First-principles data

A Ga atom (bonded to 4 O; 3.28 Å from the defect) at interstitial H (charge -1; as a hydroxyl; nearest metals Ga at 2.4 Å, Ga at 2.5 Å, Ga at 2.8 Å, In at 2.9 Å and In at 3.2 Å) in amorphous In-Ga mixed oxide with a molar In-to-Ga ratio of 1:2 was studied in LAK on r2SCAN geometries (remark: such values missed their lab check; a learned potential made the glass; metals trap two of the electrons, and in HSE06 such forms are almost never as stable as charge +1; includes a lasting rearrangement of the glass), where its ⁷¹Ga quadrupole coupling C_Q (eQV_zz/h) equals 34.4 MHz.
A Ga atom (bonded to 4 O; 2.47 Å from the defect) at an O vacancy with one H 4.0 Å away (charge +1; as H on metal; the missing O was bonded to 3 Ga; the metals nearest to the vacant site are Ga at 1.7 Å, Ga at 2.1 Å, Ga at 2.4 Å, Ga at 3.0 Å and Ga at 3.4 Å) in amorphous Ga-Zn oxide (Ga:Zn = 5:1) was studied in HSE06 on r2SCAN geometries (remark: such values missed their lab check; a learned potential made the glass; includes a lasting rearrangement of the glass; the sign means little, as η is near 1), where its ⁷¹Ga quadrupole coupling C_Q (eQV_zz/h) equals 16.4 MHz.